First-principles data

compound; symmetry; functional; result
Ge1 La1 Zr1; P4/nmm; DFT-PBEsol; min. optical phonon freq. at Γ (imag. as negative) 66.17 1/cm
In1 Zn1; Fd-3m; HISS+SOC; calculated band-gap energy 0.00 eV